Calculated properties

ordered Ba$_{0.5}$Sr$_{0.5}$HfO$_{3}$ [P4/mmm], +6.75% [001]/[110] shear strain by DFT-LDA (remark: doubtful: the result may have an error that comes from the set-up or the analysis) => effective mass of electrons 0.44 m₀
SnPtS4 [P2/m] by rev-vdW-DF2 => effective mass of electrons 0.46 m₀